Computed values

zinc-blende ScN (#216), (110)-oriented surface, 8.6 Å film
functional: r2SCAN
VBM depth below vacuum: 3.7 eV

CdHgSSe (#160), (112̄0)-oriented surface, 6.4 Å film
functional: PBEsol
VBM depth below vacuum: 5.6 eV